crystal & space group & case & method & remark & result \\
\hline
(001)-oriented K$_2$Y$_4$Cu$_4$Se$_9$ surface & C2/m, monoclinic & top layer Se, then Y, Se and Cu, from the bulk band edges & r²SCAN & - & electron affinity 3.6 eV \\
Cu3N & Pm-3m & Cu vacancy, in equilibrium with the phases into which the crystal would decompose & r²SCAN with HSE06 band edges & - & formation energy with Fermi level at valence band top (charge 0) 1.24 eV; formation energy with Fermi level at valence band top (charge -1) 1.31 eV \\
LaMgB3O7 & Cmme & (010) surface, ending in half a plane of LaO over BO & r²SCAN & - & calculated gap at face 4.34 eV \\
β-SiC & - & chromium on the silicon site (CrSi), at the allowed chemical potentials that minimize its formation energy & r²SCAN with HSE06 band edges & - & formation energy with Fermi level at valence band top (charge +2) 1.07 eV; formation energy with Fermi level at valence band top (charge +1) 1.22 eV; formation energy with Fermi level at valence band top (charge 0) 1.81 eV; formation energy with Fermi level at valence band top (charge -1) 4.50 eV \\
(100)-oriented Gd$_2$MoO$_6$ surface & C2/c, monoclinic & top layer O, then O and Gd, from the bulk band edges & r²SCAN & - & electron affinity 3.7 eV \\
RbRe$_2$O$_2$F$_9$ & P2/c, monoclinic & - & r²SCAN+rVV10 & - & exfoliation energy 18.2 meV/Å²; exfoliation energy 38 meV/atom; layer ionisation energy 6.64 eV \\
Sc$_2$Te$_3$ & Fddd, orthorhombic & tellurium monovacancy (VTe), Wyck. 32h, x/a = 0.12, y/b = 0.37, z/c = 0.54 & HSE & further charges may be stable & transition level above valence band (+2/+1) 0.57 eV; transition level below conduction band (+2/+1) 0.04 eV; transition level above valence band (+1/0) 0.61 eV; transition level below conduction band (+1/0) 0.00 eV \\
(Sc$_{0.25}$Gd$_{0.75}$)$_2$O$_3$ & Ia$\bar{3}$, cubic & random solid solution & HSE & - & calculated band gap 5.3 eV \\
AgBiF4 & I41/amd & (112) surface, ending in F over F and AgBi, from the bulk band edges & HSE & - & ionization energy 7.6 eV \\
Hf(Se$_{0.963}$O$_{0.037}$)$_2$ & P$\bar{3}$m1, trigonal & random solid solution & HSE & The cell didn't keep the structure that is given, since its atoms moved up to 0.9 Å from their sites, so its values are those of a distorted form & gaps to the conduction edge at other points (M) 1.39 eV \\
(110)-oriented cubic Rb$_2$KFeF$_6$ surface & - & top layer 2 F, then Rb$_2$KFeF$_2$, from the bulk band edges & r²SCAN+U & - & electron affinity 3.2 eV \\
(110)-oriented Hg$_2$ZnS$_3$ surface & Cmc2$_1$, orthorhombic & top layer S, then HgZnS, from the bulk band edges & HSE & - & electron affinity 4.9 eV \\
(100)-oriented Mg$_2$WO$_5$ surface & Cmcm, orthorhombic & top layer Mg$_2$WO$_5$, then Mg$_2$WO$_5$, from the bulk band edges & HSE & - & ionization energy 7.9 eV \\
(110)-oriented ScFe$_4$Al$_8$ surface & I4/mmm, tetragonal & top layer a half-occupied layer of Fe, then 2 Al & r²SCAN & - & surface energy 2.1 J/m² \\
(110)-oriented Bi$_3$NbO$_7$ surface & C222$_1$, orthorhombic & top layer a half-occupied layer of O, then Bi, Bi, a half-occupied layer of O and O, from the bulk band edges & HSE & - & electron affinity 2.5 eV \\
baddeleyite (ZrO$_2$) & - & fluorine-fluorine pair (F$_\text{i}$–F$_\text{i}$) & r²SCAN & the host may rearrange around F_i–F_i(0) & metastable transition level above valence band (0/-1) 2.00 eV \\
Bi$_2$O$_2$(SeO$_4$) & Ccce, orthorhombic & electron trapped by its own lattice distortion & r²SCAN & - & trapping energy 0.52 eV; level below conduction band 2.28 eV; distortion energy 1.76 eV \\
ordered Ge$_{0.5}$Si$_{0.5}$O$_2$ & P3$_1$21, trigonal & chlorine on the oxygen site (ClO), 6c site at fractional coordinates (0.13, 0.72, 0.79), growth optimized for forming this defect & r²SCAN with HSE06 band edges & - & formation energy with Fermi level in mid gap 1.61 eV \\
La$_6$BO$_6$N$_3$ & Cmcm, orthorhombic & neutral oxygen monovacancy (VO), 8f site at (0, 0.12, 0.61), O-rich conditions & r²SCAN & - & unrelaxed formation energy 6.38 eV \\
Ag$_2$In$_2$Te$_3$S & C2, monoclinic & tellurium monovacancy (VTe), position 2a, x/a = 0, y/b = 0.73, z/c = 0 & r²SCAN+rVV10 with HSE06 band edges & further charges may be stable & transition level above valence band (+2/0) 0.16 eV; transition level below conduction band (+2/0) 0.90 eV; transition level above valence band (0/-2) 1.01 eV; transition level below conduction band (0/-2) 0.06 eV \\
(101)-oriented Ba$_2$IrO$_5$ surface & Pnma, orthorhombic & top layer 2 O, then Ba & r²SCAN & - & surface energy 0.6 J/m² \\
KNa$_2$YSi$_6$O$_{15}$ & Imma, orthorhombic & magnesium on the yttrium site (MgY) & r²SCAN with HSE06 band edges & further charges may be stable & transition level above valence band (0/-1) 2.20 eV; transition level below conduction band (0/-1) 4.51 eV \\
thoreaulite (SnTa$_2$O$_6$) & - & tantalum-on-tin antisite defect (TaSn) & HSE & further charges may be stable & transition level above valence band (+3/+2) 1.28 eV; transition level below conduction band (+3/+2) 1.75 eV; transition level above valence band (+2/+1) 2.27 eV; transition level below conduction band (+2/+1) 0.77 eV \\
C16H10O10Zn2 & P-1 & - & r²SCAN+rVV10 & - & calculated layer band gap 2.78 eV \\